r2SCAN gives triclinic Ni8PdAuSn2 (#2) (at 2.5 gigapascals) a density of electronic states g(E) within roughly 0.4 eV on either side of the Fermi level of 1.237 states/eV per atom. PBEsol gives tetragonal Co3NiCu2 (#99) a volume of 10.7 Å3/atom. HSE06 gives Cs2PbTe2 (Ibam) (+2.4% biaxial strain in the (001) plane) (remark: doubtful) an average electron effective mass of 1.32 m0. PBEsol gives orthorhombic Cu2ZnSiTe4 (#40) a median photon energy hν for optical transitions of 3.006 eV and an energy relative to the ordered I-42m structure of 3.160 meV per atom. PBE0 gives KHBr2 (I4/mcm) (+3% shear strain between [001] and [100]) a theoretical electronic band gap of 6.16 eV. r2SCAN gives trigonal MoCr3Al2C2 (#156) (+0.5% equibiaxial strain in (10-10)) a density of electronic states g(E) within roughly 0.2 eV on either side of the Fermi level of 0.687 states/eV per atom, an energy relative to the unstrained structure of 0.803 meV per atom and an average in-plane stress (σxx + σyy)/2 (tensile > 0) of 2.179 GPa. r2SCAN predicts that orthorhombic AgScInAl (#47) (uniaxial strain ε = -0.75% along [010]) has a maximum distance from Ag to its first-shell neighbors of 3.025 Å and an average lateral strain of 0.223 %. rVV10 gives CH6BF4N3 (R3m) (at 3 GPa) a lowest q = 0 optical phonon frequency ν_opt (minus sign if imaginary) of 42.99 cm^-1.